compound; system; method; remark; lower-bound log10 uptake selectivity (rate on bare Si over rate on HfO₂) at 400 °C; lower-bound log10 uptake selectivity (rate on bare Si over rate on HfO₂) at 500 °C; lower-bound log10 uptake selectivity (rate on bare Si over rate on HfO₂) at 600 °C; upper limit of log10 selectivity (ratio of uptake rates) for bare Si over HfO₂ at 400 °C; upper limit of log10 selectivity (ratio of uptake rates) for bare Si over HfO₂ at 500 °C; upper limit of log10 selectivity (ratio of uptake rates) for bare Si over HfO₂ at 600 °C
clean Si(100)-p(2×2) with buckled dimers vs. amorphous HfO₂ with 6.7 OH/nm²; initial uptake of Ge2H6 with no inhibitor, precursor at 10 Pa; transition-state theory on rev-vdW-DF2//r2SCAN+rVV10 (no better than guessing on published processes); "this method missed its lab check on sticking probabilities; first steps on ideal surfaces, not a film's selectivity; one patch of a glass that a learned potential made; the limits are for a further step that takes 1 s or no time; this approach missed its lab check on selectivity; uptake on HfO2 is rough"; 5.6; 4.3; 2.5; 8.5; 6.9; 7.3